Calculated properties

DFT-PBEsol predicts that GeSiC2 (R3m) has a C33 of 462.9 GPa, a C44 of 109.2 GPa, a Poisson's ratio ν_H in the Hill approximation of 0.179, a polycrystalline P-wave velocity of 9.204 km/s, a transverse elastic wave velocity in the polycrystal of 5.755 km/s and a Debye characteristic temperature from elastic data of 834.8 K.